We ran r2SCAN on r2SCAN+rVV10 geometries on an F atom (bonded to C) of intact adsorbed CH2F2 on bare α-Al2O3(0001) (coverage 0.73 per nm²) and found that its Q_Bader of F (ground state) is -0.66 e, its Q_Bader of F (final state, incl. core-hole charge) is 0.09 e and its screening electrons gained by the adsorbate with the core hole (Bader count, which overstates charge transfer) is 0.13.